TlBa2TaO6 (Fm-3m) / G₀W₀@r²SCAN / complexity factor of the electrons by G0W0: 2.8 / electron mass by G0W0, in the lightest direction: 0.34 mₑ / electron mass by G0W0, in the heaviest direction: 0.34 mₑ / assured complexity factor of the electrons by G0W0: 2.8 / assured density-of-states mass of the electrons by G0W0: 0.68 mₑ
KNbS2 (R3m, #160) / G₀W₀@r²SCAN / complexity factor of the electrons by G0W0: 12.1 / electron mass by G0W0, in the lightest direction: 0.67 mₑ / electron mass by G0W0, in the heaviest direction: 0.75 mₑ / assured complexity factor of the electrons by G0W0: 6.7 / assured density-of-states mass of the electrons by G0W0: 2.10 mₑ